Relaxed structures from a DFT study of Be on Ga's site next to Be on Ga's site in GaN (P63mc)

They can include metastable forms, forms that only their symmetry keeps from distorting, and reference structures, such as a clean host or a free molecule. Many lattices were held, and may come from another functional. Learned potentials proposed many of the starting structures, and made any amorphous part.

A supercell with the defect (2 Be, 76 Ga and 78 N atoms, charge -1, net moment 1 μB), relaxed in HSE06:
156
Lattice="11.1438 -2.7574 5.1846 -1.592 -8.2721 10.3692 6.3679 -5.5148 -10.3692" pbc="T T T"
N 7.962 -6.433 -8.424
Ga 6.367 -7.354 -7.793
N 6.367 -7.352 -5.851
N 9.548 -7.349 -5.824
N 12.737 -7.344 -5.822
N 4.773 -4.601 -5.829
Ga 6.367 -9.18 -5.181
Ga 4.78 -6.439 -5.179
Ga 7.95 -6.44 -5.18
Ga 11.139 -6.432 -5.182
N 9.551 -9.191 -3.237
N 12.73 -9.191 -3.235
N 15.916 -9.191 -3.239
N 6.369 -9.056 -3.218
N 4.9 -6.506 -3.236
N 7.842 -6.501 -3.218
N 11.109 -6.442 -3.225
N 3.216 -3.709 -3.219
N 6.356 -3.686 -3.222
Be 6.362 -7.349 -3.034
Ga 4.808 -10.052 -2.6
Ga 7.927 -10.051 -2.603
Ga 11.137 -10.105 -2.591
Ga 14.324 -10.11 -2.598
Ga 9.481 -7.354 -2.601
Ga 12.717 -7.353 -2.592
Ga 15.913 -7.354 -2.595
Ga 7.921 -4.65 -2.6
Ga 4.812 -4.689 -2.541
N 6.37 -12.87 -0.641
N 4.78 -10.108 -0.644
N 7.941 -10.087 -0.639
N 11.142 -10.104 -0.633
N 14.329 -10.11 -0.645
N 12.729 -7.355 -0.635
N 3.284 -7.289 -0.594
N 9.521 -7.346 -0.639
N 4.77 -4.712 -0.595
N 7.959 -4.595 -0.644
N 11.141 -4.596 -0.636
N 3.192 -1.858 -0.638
N 6.229 -7.272 -0.325
Ga 4.776 -11.941 -0.007
Ga 7.954 -11.934 -0.006
Ga 11.142 -11.947 0.002
Ga 14.326 -11.943 0.01
Ga 6.34 -9.175 0.012
Ga 9.543 -9.184 0.001
Ga 12.745 -9.194 0.014
Ga 3.214 -9.13 -0.004
Be 4.724 -6.404 0.032
Ga 7.932 -6.414 0.011
Ga 11.13 -6.438 -0.004
Ga 14.331 -6.444 0.013
Ga 3.217 -3.724 -0.011
Ga 6.329 -3.728 -0.008
Ga 9.543 -3.677 -0.005
Ga 1.603 -0.928 -0.009
N 4.77 -6.43 1.866
N 9.552 -14.703 1.953
N 4.772 -11.95 1.951
N 7.96 -11.946 1.953
N 11.149 -11.947 1.956
N 14.334 -11.935 1.961
N 3.184 -9.193 1.958
N 6.372 -9.199 1.972
N 9.567 -9.194 1.958
N 12.784 -9.203 1.967
N 1.589 -6.434 1.954
N 7.97 -6.428 1.97
N 11.152 -6.439 1.952
N 3.182 -3.675 1.952
N 6.371 -3.674 1.954
N 9.559 -3.666 1.953
Ga 6.366 -12.868 2.59
Ga 9.555 -12.864 2.591
Ga 12.751 -12.855 2.598
Ga 4.773 -10.112 2.596
Ga 7.968 -10.107 2.597
Ga 11.176 -10.106 2.596
Ga 14.428 -10.097 2.644
Ga 9.556 -7.353 2.595
Ga 12.752 -7.362 2.594
Ga 3.211 -7.336 2.556
Ga 6.336 -7.332 2.554
Ga 1.593 -4.597 2.585
Ga 4.776 -4.626 2.552
Ga 7.961 -4.586 2.591
Ga 11.149 -4.597 2.588
Ga 3.184 -1.843 2.586
Ga 6.369 -1.839 2.587
N 14.329 -15.62 4.543
N 6.365 -12.87 4.548
N 9.556 -12.864 4.548
N 6.363 -7.351 4.532
N 9.553 -7.355 4.549
N 12.734 -7.351 4.545
N 3.185 -7.349 4.535
N 1.587 -4.591 4.545
N 4.776 -4.596 4.53
N 7.96 -4.592 4.546
N 11.145 -4.596 4.543
N 12.755 -12.848 4.553
N 1.593 -10.117 4.55
N 4.775 -10.116 4.552
N 7.968 -10.112 4.553
N 11.167 -10.104 4.551
Ga 12.74 -14.69 5.183
Ga 4.767 -11.955 5.197
Ga 7.957 -11.953 5.189
Ga 11.154 -11.943 5.184
Ga 3.184 -9.186 5.18
Ga 6.368 -9.188 5.178
Ga 9.568 -9.194 5.186
Ga 12.796 -9.194 5.175
Ga 1.595 -6.429 5.179
Ga 4.775 -6.431 5.176
Ga 7.955 -6.437 5.174
Ga 11.151 -6.439 5.18
Ga 3.187 -3.678 5.176
Ga 6.363 -3.674 5.175
Ga 9.553 -3.673 5.177
N 12.724 -14.707 7.139
N 7.936 -11.973 7.143
N 11.137 -11.954 7.142
N 3.182 -9.184 7.138
N 6.362 -9.195 7.137
N 9.546 -9.2 7.142
N 1.584 -6.402 7.139
N 4.773 -6.431 7.137
N 7.955 -6.437 7.134
N 11.139 -6.437 7.133
Ga 9.54 -12.874 7.777
Ga 12.738 -12.866 7.776
Ga 1.606 -10.135 7.777
Ga 4.769 -10.123 7.779
Ga 7.949 -10.125 7.774
Ga 11.149 -10.111 7.774
Ga 6.363 -7.356 7.776
Ga 9.549 -7.355 7.775
Ga 0.005 -7.346 7.773
Ga 3.174 -7.34 7.774
N 4.769 -10.131 9.735
N 7.96 -10.108 9.731
N 11.144 -10.111 9.733
N 6.366 -7.355 9.733
N 3.179 -7.348 9.731
N 9.552 -7.348 9.732
Ga 11.145 -11.952 10.37
Ga 3.182 -9.198 10.365
Ga 6.358 -9.2 10.369
Ga 9.553 -9.187 10.37
N 11.155 -11.952 12.326
N 6.37 -9.184 12.325
N 9.565 -9.162 12.325
Ga 7.971 -10.092 12.957
